According to PBEsol on r2SCAN+rVV10 geometries, an unsupported 8-cation-layer (110) slab cleaved from ferroelectric o-Hf0.5Zr0.5O2 (Pca21) (polar axis along c, alternating Hf and Zr planes, 2 H2O adsorbed per 37 Å² surface cell on each side) (remark: not checked against measurements) has an energy with respect to the bulk monoclinic (P21/c) phase and isolated H2O at 0 K of 77.2 meV per cation and a parent-crystal ΔE vs. bulk monoclinic (P21/c) of 55.8 meV per cation.

According to r2SCAN+rVV10, an In atom (bonded to 3 C, and to O of the surface) of intact adsorbed InMe3 on OH-terminated m-HfO2(-111) (terminal OH: 2.3 nm⁻², bridging OH: 2.3 nm⁻²) (adsorbed at an areal density of 0.76/nm²) has a shortest In–C bond length of 2.16 Å, a max. In-C bond distance of 2.49 Å, an In(adsorbate)-O(surface) bond distance of 2.22 Å and a z coordinate relative to the highest non-hydrogen atom of the slab without adsorbate of 1.1 Å.

According to CCSD(T)//ωB97X-D3(BJ), ion-pair production in the gas phase (e + SFCl → SF⁺ + Cl⁻ + e) (remark: not checked against measurements) has a thermochemical threshold at 0 K of 9.33 eV.

At the r2SCAN on r2SCAN+rVV10 geometries level, a C atom (bonded to H, 2 C and Co, and to 2 Mo of the surface) of intact adsorbed CoCp2 on clean Mo(110) surface (adsorbed at an areal density of 0.89/nm²) (remark: partly dissociated, with a bond stretched by over 18%) shows a C Bader charge (ground state) of -0.35 e, a Bader atomic charge q(C) in the core-hole final state, hole charge counted of -1.17 e and a screening electrons gained by the adsorbate with the core hole (Bader count, which overstates charge transfer) of 0.82.

At the optB88-vdW//rev-vdW-DF2 level, CF3CHO adsorbed on Rh(111) (remark: the same calculation in rev-vdW-DF2 missed its lab check) shows an adsorption energy E_ads (negative = bound) of -1.29 eV and a reaction energy of formation from gaseous H2O, CH4, HF and H2 of 3.39 eV.

According to HSE06, inverse perovskite InNSc3 (r2SCAN-relaxed structure) has a product of bulk resistivity and electron mean free path, ρ₀λ, for constant mean free path of 19.9 ×10⁻¹⁶ Ω m².

According to r2SCAN+rVV10//rev-vdW-DF2, the surface reaction Ti(NH)I2_ads → TiNI2_ads + H_ads on TiN(100), N/Ti termination (remark: this method puts whole depositions too far uphill) has a surface reaction energy ΔE, each adsorbate in its own cell of 0.59 eV.

According to r²SCAN, the fcc Cu Σ3(111)[1-10] symmetric tilt GB (coherent twin) with O solute (interstitial site, solute coverage 6.02 atoms/nm²) has a minimum O-Cu distance of 2.00 Å, a net atomic charge of the O solute from Bader analysis of -1.16 e and an extra boundary-normal displacement of the grains compared with the clean boundary (positive = expansion) of 0.55 Å.

According to LDA, polar orthorhombic (Pca21) HfO2 with Yb on 12.5% of the cation sites and compensating vacancies on 3.12% of the O sites (stress-free, one quasi-random Hf28Yb4O62 cell) (remark: not checked against measurements) has an a-axis lattice constant of 5.179 Å, a lattice constant b of 5.008 Å and a unit-cell parameter c of 5.051 Å.

At the PBE0-D3(BJ)//ωB97X-D3(BJ) level, the gas-phase dissociation ZrCp(NH2) → Zr(NH2) + Cp (remark: not checked against measurements; a ground state's spin is unsure) shows a 0 K bond dissociation energy of 4.66 eV.

At the r²SCAN level, an In atom (bonded to 5 O at 2.06 to 2.17 Å) in amorphous InGaZnO4 (a-InGaZnO4) (quenched structure 7, no defects) (remark: such values missed their lab check, which had only other elements; a learned potential made the glass) shows a ¹¹⁵In NMR quadrupolar coupling parameter C_Q of 272 MHz and a quadrupole asymmetry parameter η of 0.47.

At the ωB97X-D3(BJ) level, the pre-reactive complex in the gas-phase reaction of HfI4 with Si(CH3)(OSiH3)3 to give Hf(CH3)I3 and SiI(OSiH3)3 (singlet; second reactant: a molecular model of a methyl; surface modeled: a low-k organosilicate) shows an entropy with respect to the infinitely separated reactants (298 K, 1 bar) of -197.3 J/(mol K), a bond length d_Hf–O of the additional bond between the two reacting species of 2.24 Å, a Hf–O Mayer BO (additional inter-reactant bond) of 0.35 and a Hirshfeld fragment charge (first reactant) of -0.10 e.

At the BEEF-vdW on rev-vdW-DF2 geometries level, an ordered monolayer of the alcohol C10H5F17O (R-OH → RO* + H*, R = 1H,1H,2H,2H-perfluorodecyl, H* on a surface anion) on bare Cu2O(111) (remark: this kind of calculation missed its lab check; a non-stoichiometric surface may be more stable; at one density or more, protons moved, so the layer isn't quite the equation's product; at one density or more, includes a rearrangement of the surface; at one density or more, the reference surface relaxed to a lower form) shows a most stable coverage by energy per molecule (among 1.61, 2.15 and 3.23) of 3.23 molecules/nm².

At the r2SCAN+rVV10 level, one H2 molecule in a-Si:H supercell of composition H12Si108 (hydrogen atomic fraction 10%) (most stable site in a single supercell, center 2.89 Å from the nearest unperturbed host atom, shortest guest–host distance d(H–Si) = 2.66 Å, static) (remark: a learned potential made the glass) shows a highest harmonic vibrational wavenumber of the guest in the rigid glass of 4200 cm-1, a 2nd highest harmonic frequency of the guest (host atoms fixed) of 470 cm-1, a 3rd highest harmonic frequency of the guest (host atoms fixed) of 280 cm-1, a 4th highest harmonic normal-mode frequency of the gas species with the glass network fixed of 220 cm-1 and a 5th highest harmonic normal-mode frequency of the gas species with the glass network fixed of 200 cm-1.

According to r2SCAN+rVV10, a substrate-free film of 8 cation planes cut parallel to (100) from a halite-type MgO crystal (Fm-3m) (2×2 cell, with 1 × (3 O replaced by 2 N) on each face per 35 Å² cell) (remark: not checked against measurements) has an average bond length in cation layer 1 from the surface (averaged over both surfaces) of 2.058 Å, an average bond length in cation layer 2 from the surface (averaged over both surfaces) of 2.098 Å, an average bond length in cation layer 3 from the surface (averaged over both surfaces) of 2.097 Å and an average bond length in cation layer 4 from the surface (averaged over both surfaces) of 2.093 Å.

At the ωB97X-D3(BJ) level, gaseous In(C5Me5)Me2 (name: dimethyl(pentamethylcyclopentadienyl)indium) shows an E_ZPE of 7.996 eV.

At the RPBE-D3//r2SCAN+rVV10 level, AlMe3 adsorbed on bare Si0.5Ge0.5(100), with buckled dimers (p(2×2)) (coverage 0.82 per nm², reacted: split into AlC2H6 (on Ge and Si) and CH3 (on Si), 1 Al-C bond opened) (remark: the same calculation in r2SCAN+rVV10 missed its lab check; one random arrangement of the alloy; counts from the monomer, though the vapour can be largely dimers) shows a reactive chemisorption energy, gas-phase reference (negative = exothermic) of -1.77 eV.

According to PBEsol on rescaled r2SCAN geometries, cleavage through a sheet of Sc on Ru sites in the (0001) plane of Ru (P63/mmc) (3.95 Sc per nm² or 1 per 4 primitive cells of the plane, neutral cell, cut between atomic planes 2.13 Å apart) (remark: not checked against measurements) has a change in unrelaxed cleavage energy per Sc atom with respect to the pristine crystal of -0.89 eV, an ideal cleavage strength (rigid separation, estimated at the opening where the r2SCAN stress peaks) of 37.1 GPa and an estimated change in peak cohesive stress (σ_max − σ_max,pure)/σ_max,pure at the r2SCAN peak-traction opening of -11.8 %.

At the HSE06 on r2SCAN geometries level, a Ga atom (neighbours O at 1.82, 1.83 and 1.91 Å; nearest metal Zn at 2.52 Å; 4.7 Å from the defect) with the most spin in its sphere at an O vacancy holding one H (charge 0; as H on metal; the missing O was bonded to 1 Ga and 3 Zn; nearest metals Ga at 1.7 Å, Zn at 2.2 Å, Zn at 2.3 Å, Zn at 2.7 Å and Zn at 3.3 Å) in a-Ga-Zn-O (cation ratio Ga:Zn = 1:5) (remark: not checked against measurements; a learned potential made the glass; it may ionize in a larger cell; this method's Ga and In couplings were 30 to 70% too small in two measured radicals; the isotropic part lacks core polarization; this form is never the stable one in HSE06) shows a Fermi contact term of the ⁶⁹Ga nucleus of 1846 MHz, a smallest-magnitude ⁶⁹Ga A-tensor principal value of 1770 MHz, a ⁶⁹Ga hyperfine principal value (intermediate in magnitude) of 1771 MHz and a ⁶⁹Ga HFC tensor principal value of greatest magnitude of 1997 MHz.

According to ωB97M-V//PBE0-D3(BJ), the gas-phase reaction PH2(OtBu) → PH2(OH) + Me2C=CH2 (remark: not checked against measurements) has an enthalpy of activation at 298 K (one step) of 224.4 kJ/mol, a ΔG^‡ for one step at 298 K, 1 bar of 217 kJ/mol, a ΔG^‡ for one step at 500 K, 1 bar of 212 kJ/mol and a ΔG^‡ for one step at 700 K, 1 bar of 208 kJ/mol.

According to ωB97M-V//r2SCAN+rVV10, SiH3(NEt2) adsorbed on β-Si3N4(0001) with 6.0 NH2 and 6.0 NH per nm² (intact molecule, surface coverage 0.67 nm^-2) (remark: not checked against measurements) has an adsorption energy (negative if bound) of -0.58 eV.

At the r²SCAN level, the H_i-As_Si complex in 4H-CSi (minimum-energy configuration at every charge state) (remark: the pair may not be bound; its two charges lie on unlike sites or axes; not checked against measurements) shows an ε(2+/0) − Ev of 0.95 eV, a pressure coefficient of the (+2/0) transition level relative to the valence band maximum of 0 meV/GPa and a pressure coefficient of the (+2/0) transition level relative to the conduction band, as depth below the CBM of 2 meV/GPa.

According to HSE06, a Ge dangling bond (backed by two Si and one Ge) with added F near the interface of SiO2 on relaxed Si0.25Ge0.75(001) (Si0.25Ge0.75 side of interface 1, d = 0.9 Å) (remark: one site in one model) has an integrated spin density in charge state 0 of 0.00 μ_B, a shortest bond length of the F atom, to Ge, charge state 0 of 1.77 Å and an IAO-based partial atomic charge on F at total charge 0 of -0.54 e.

At the B2GP-PLYP-D3(BJ)//ωB97X-D3(BJ) level, gaseous YCl3(C2H4) (name: trichloro(ethylene)yttrium) (remark: not checked against measurements) shows an ionisation energy (vertical) of 10.92 eV, a vertical electron affinity EA_v of 0.83 eV, an adiabatic electron affinity (EA_a) of 1.80 eV and a vertical detachment energy of the anion of 2.68 eV.